Calculated properties

[ωB97M-V/C-PCM//B3LYP-D4] cleavage of the Si–N bond in the silicon nitride model cluster Si(NHSiH3)(NH2)2-NHSiH3 by aqueous HF2⁻ in the presence of NH4⁺, microsolvated by 3 additional H2O, c(preassociated etchant) = 1 mol/L, associative path (remark: this method missed its lab check; in ωB97M-V/SMD it lies below a neighboring minimum, so is no barrier from that side): ΔG_TS4 relative to the sum of the isolated reactants (H transfer, T = 25 °C) = -11.0 kJ mol⁻¹
[DLPNO-CCSD(T)/CBS//B3LYP-D4 plus ωB97M-V/SMD solvation] Si–N bond cleavage by F⁻ in the silicon nitride cluster model SiF3-N(SiH3)2 in aqueous solution, etchant 1 mol dm⁻³, 1 additional explicit solvent water, associative mechanism (remark: this method missed its lab check; with so few waters the separated reactants lie too high, so the etchant seems too reactive): ΔG‡ of TS4 (Si–N bond scission) measured from the separated reactants at 25 °C = -60.6 kJ mol⁻¹, ΔG_PC relative to isolated reactants (T = 25 °C) = -92.9 kJ mol⁻¹
[r2SCAN-D4/SMD//B3LYP-D4] cleavage of the Si–O bond in the cluster model Si(NH2)2(OH)–OSiH3 of silicon oxynitride by HF with H3PO4 in water, microsolvated by 3 additional H2O, c(preassociated etchant) = 1 mol/L, associative path (remark: this method missed its lab check; in ωB97M-V/SMD it lies below a neighboring minimum, so is no barrier from that side): ΔG_TS4 relative to the sum of the isolated reactants (H transfer, T = 25 °C) = -84.2 kJ mol⁻¹, G(TS5) − G(separated reactants) for H transfer at 25 °C = -77.7 kJ mol⁻¹